[DFT-r2SCAN] triclinic LaCuPuS4 (space group P-1): V/N = 21 Å³ per atom
[r2SCAN+rVV10] tetragonal Ba2TiS4 (space group I4/mmm): Ti quadrupolar coupling constant CQ (absolute value) = 1.55 MHz, Ti NQR frequency ν_NQR (highest line) = 0.332 MHz
[GW (G₀W₀@r2SCAN)] monoclinic BaSr3Zr4O12 (space group Pm): computed band gap = 5.7 eV
[r2SCAN+rVV10] rhombohedral Pu2Br4F (space group R-3m): magnitude of the Pu spin magnetic moment with spin-orbit coupling = 4.51 Bohr magnetons, total spin moment (SOC included) = 10.73 μB per formula unit
[r2SCAN+U] rhombohedral K2U(BO3)2 (space group R-3m): B quadrupolar coupling constant CQ (absolute value) = 2.63 MHz, B NQR frequency ν_NQR (highest line) = 1.31 MHz, electric field gradient (EFG) Vzz at oxygen nuclei = -5.82 ×10²¹ V/m², electric field gradient asymmetry η at the oxygen nucleus = 0.77, O quadrupolar coupling constant CQ (absolute value) = 3.60 MHz, O NQR frequency ν_NQR (highest line) = 0.990 MHz
[r2SCAN+rVV10] orthorhombic RbCdPuSe3 (space group Cmcm): magnetic moment = 0.0 μB per atom
[r2SCAN+rVV10] tetragonal K2BeSnS4 (space group I-4): density-of-states mass of conduction electrons = 0.57 m0, effective DOS Nc (T = 300 K) = 1.1e+19 per cm³, ΔE to next CB = 1.17 eV, effective mass of holes = 0.93 m0, valence-band density-of-states effective mass = 0.92 m0, effective density of states in the valence band at 300 K = 2.2e+19 per cm³
[r2SCAN+rVV10] Cd3PI2Br (space group Pm): heat of formation = -0.6 eV per atom
[DFT-r2SCAN] Y4RuSe3 (space group Cmmm): mean Bader atomic volume of yttrium = 16.1 Å3, mean Bader atomic volume of ruthenium = 33.4 Å3, mean Bader atomic volume of selenium = 32.6 Å3
[r2SCAN+rVV10 shifted to the HSE06 gap] monoclinic C3H6BiN9O (space group P21/c): refractive index along the b axis at 589 nm = 1.78, principal index of refraction at λ = 589 nm with vibration direction 26° from c = 2.04, refractive index for 589 nm light polarised at an angle of 27° to the a-axis = 2.43
[DFT-r2SCAN] monoclinic Na2Cr2USe6 (space group C2/m): electric field gradient (EFG) Vzz at sodium nuclei = -0.44 ×10²¹ V/m², electric field gradient asymmetry η at the sodium nucleus = 0.28, Na quadrupolar coupling constant CQ (absolute value) = 1.12 MHz, Na NQR frequency ν_NQR (highest line) = 0.567 MHz, electric field gradient (EFG) Vzz at chromium nuclei = -0.66 ×10²¹ V/m², electric field gradient asymmetry η at the chromium nucleus = 0.08
[DFT-r2SCAN] ScTi5In6 (space group Immm): Sc 3d projected DOS at the Fermi level (states/eV per Sc atom) = 0.31, Ti 3d projected DOS at the Fermi level (states/eV per Ti atom) = 0.74, In 5s projected DOS at the Fermi level (states/eV per In atom) = 0.008, In 5p projected DOS at the Fermi level (states/eV per In atom) = 0.090